AuZn2AlTe4 (I-42m) | r²SCAN (remark: doubtful) | c-axis component of the lattice thermal conductivity tensor at 300 K: 1.323 W/mK
CoGe (#62), biaxial ε∥ = -3%, (010) plane | PET-OMAD-S (machine-learned potential) | strain energy per atom: 6.908 meV atom⁻¹ | avg. in-plane stress (+ = tension): -2.517 GPa
RuCuGaAl (#216) | r²SCAN+D3(BJ)-ATM | formation energy: -0.31 eV atom⁻¹
MoPtAl2 (#123) | HSE06 (remark: doubtful: differences from other cells or methods may come from unequal k-meshes, smearings or other settings) | elastic tensor component C44: 80.65 GPa
Rb2KTlI4 (P2/m), +2.4% uniaxial strain along [100], other dimensions held | r²SCAN | average nearest-neighbor distance ⟨dNN⟩: 3.606 Å | minimum distance from Tl to its nearest neighbors: 3.576 Å | maximum first-shell bond length around thallium: 3.614 Å
Ta2Li (#11) | r²SCAN | density ρ: 11.38 g cm⁻³ | average nearest-neighbor distance ⟨dNN⟩: 2.683 Å | lattice parameter a: 2.683 Å | lattice parameter b: 4.746 Å | c: 8.459 Å | angle between the a and c axes of the conventional cell: 90.91 °
BaSrZrS4 (#11) | r²SCAN | hole conductivity effective mass (directional harmonic mean): 1.414 m_0
LiTlCd2F4Cl2 (#107), under 1 GPa pressure | r²SCAN (remark: without LO-TO splitting) | maximum zone-center phonon frequency (no LO-TO splitting): 464 cm^-1
Mg4BiAsN6 (#8) | TASK (remark: doubtful) | hole conductivity effective mass (directional harmonic mean): 1.536 m_0
ordered CaSe0.5Te0.5 (#187) | PBEsol (remark: without LO-TO splitting) | maximum zone-center phonon frequency (no LO-TO splitting): 223 cm^-1
RbCsO6 (Cmmm) | HSE06 | formation energy: -0.34 eV atom⁻¹
Cu3Al2GaS6 (C2/m) | PET-OMAD-S (machine-learned potential) | B0: 78 GPa
Heusler MnPd2Ge | PBEsol | magnetic moment: 1.02 μB/atom; vs experiment: saturation moment per atom = 0.8 μB (L21, spontaneous magnetisation at 4.2 or 5 K)
BaMgPd2Cd2 (#164) | HSE06 | theoretical electronic band gap: 0.00 eV
ordered Mg0.5Cd0.5Te (#115), biaxial ε∥ = -1.5%, (001) plane | r²SCAN+D3(BJ) | cell volume per atom: 33.5 A^3/atom
Y2ZnIn (#123), -2.4% [001] uniaxial strain | r²SCAN | frequency of the lowest Γ-point optical mode (negative values denote imaginary frequencies): 104.9 cm^-1
Hf2SnS4Se2 (#8) | SevenNet-0+D3(BJ) (machine-learned potential) | formation energy: -1.23 eV atom⁻¹
ordered Cd0.75Hg0.25Pt (#139), with the lattice vectors of Cd3Pt4Zn | HSE12 | theoretical electronic band gap: 0.00 eV
TiIn (#123), with the lattice vectors of TiAl | r²SCAN | average nearest-neighbor distance ⟨dNN⟩: 2.810 Å | mean bond length between the In site and its 12 nearest neighbours: 2.832 Å
AgCd2GaTe4 (#31) | r²SCAN+D4 | average electron effective mass: 0.09 m_0
MgCrO4 (#14) | BLYP+U | theoretical smallest valence-to-conduction band gap at the same k-point: 3.066 eV
ZrSnSe2Te2 (C2/m) | rVV10 | near-Fermi-level density of states (DOS, window half-width ≈ 0.4 eV): 0.264 states/eV per atom | largest normal-mode wavenumber at the simulation cell's Brillouin-zone center: 221.5 cm^-1
B2PAs (#115), under 16 GPa pressure | SOGGA11 (remark: doubtful) | mean clamped-ion dielectric constant: 9.895 | directionally averaged long-wavelength refractive index: 3.146
CaLa2CrO6 (#148) | MACE-MPA-0 (machine-learned potential) (remark: without LO-TO splitting) | maximum zone-center phonon frequency (no LO-TO splitting): 614 cm^-1